{"compound": "HfO2 (hafnium dioxide)", "space_group": "Pca21", "system": "-1% isotropic strain within the (001) plane", "method": "r²SCAN", "energy relative to the unstrained cell [meV/atom]": 3.420, "mean in-plane stress, positive in tension [GPa]": -5.015}
{"compound": "MgHgZnSe3", "space_group": "Pmm2", "method": "TM", "remark": "doubtful: it includes the strain energy of another functional's geometry", "formation energy [eV per atom]": -0.64}
{"compound": "Ga2Te5 (digallium pentatelluride)", "space_group": "I4/m", "method": "PET-OMAD-S (machine-learned potential)", "volume [Å³ per atom]": 30.0}
{"compound": "InVO2", "space_group": "R-3m", "system": "shear strain of +3% between the [0001] and [1-100] directions", "method": "GGA-PBEsol", "net magnetic moment [μB per atom]": 0.42}